Calculations on Ti6TaNb (Pmm2) (superlattice with 1/1 periodicity) with r2SCAN yield an avg. distance from Ta to its 12 NNs of 2.918 Å.